Calculated properties

r2SCAN+rVV10 predicts that orthorhombic C6H3OP [Pnma, #62] has an electron effective mass of 1.10 m₀. DFT (r2SCAN) predicts that tetragonal MnPd6Sb [P4/mmm, #123] has an absolute value of eQV_zz/h at the antimony nucleus of 2.43 MHz and a maximum antimony nuclear quadrupole resonance (NQR) frequency of 0.716 MHz. DFT (r2SCAN) predicts that tetragonal V4Mn5Ru [P4/mmm, #123] has a shortest V–Mn distance of 2.58 Å and a shortest Mn–Ru distance of 2.60 Å. DFT (r2SCAN) gives CaRh2Ga3 [P6/mmm] an unscreened Drude plasma energy of 3.86 eV, a smallest eigenvalue of the unscreened plasma frequency tensor of 2.40 eV, a lowest plasmon energy of 14.55 eV, a Q_LSP (−ε′/ε″) at 633 nm of 0.55, a solar energy absorption of an opaque layer of 38 % and a fraction of daylight transmitted by a 10-nm-thick film of 38 %. DFT (r2SCAN) predicts that hexagonal La3BeInS7 [P63, #173] has an electric field gradient V_zz at La of 9.28 ×10²¹ V/m², an electric field gradient asymmetry η at the lanthanum nucleus of 0.56, an absolute value of eQV_zz/h at the lanthanum nucleus of 46.2 MHz, a maximum lanthanum nuclear quadrupole resonance (NQR) frequency of 9.58 MHz, an electric field gradient V_zz at Be of 0.084 ×10²¹ V/m² and an electric field gradient asymmetry η at the beryllium nucleus of 0.00. r2SCAN shifted to the HSE06 gap predicts that monoclinic Ca2TiO(PO4)2 [Cc, #9] has an index of refraction at 589 nm for light polarized 26° from the c-axis of 1.83, a refractive index at 589 nm for light polarized along b of 1.83 and a principal refractive index at 589 nm (56° from a) of 1.92. DFT (r2SCAN) predicts that AuCrSnS3 [Cmcm] has an E above hull of 78 meV per atom, a crystal binding energy relative to isolated atoms of 3.76 eV/atom, a density of 6.19 g/cm^3 and an E_form (SOC) of -0.583 eV/atom. DFT (r2SCAN) gives tetragonal PtGaTaO6 [P42nm, #102] a K/μ of 2.41, a v_l of 6.40 km s⁻¹, a shear sound velocity of 3.31 km s⁻¹, an average sound velocity of 3.70 km s⁻¹, a Debye temperature T_D of 498 K and a minimum phonon thermal conductivity of 1.5 W m⁻¹ K⁻¹. DFT (r2SCAN) predicts that rhombohedral Sc2SnC [R-3m, #166] has a density of states at the Fermi energy of 0.37 per eV per atom. r2SCAN+U gives tetragonal BiCrHfO6 [P42nm, #102] a hole effective mass in the ab plane of 10 m₀ and an effective mass of holes in the c direction of 34 m₀. r2SCAN+rVV10 gives orthorhombic Nd2USe5 [Pnma, #62] (remark: 4f levels left out) an E above hull of 0.0 meV per atom, a density of 7.48 g/cm^3, a total magnetization excluding 4f moments of 0.00 μB per formula unit and an E_form (SOC) of -1.970 eV/atom. DFT (r2SCAN) gives hexagonal Ti5SiSb3 [P63/mcm, #193] a Re(ε) at 633 nm of 1.6 and an absorptive part ε_2 of the complex permittivity for 633 nm light of 16.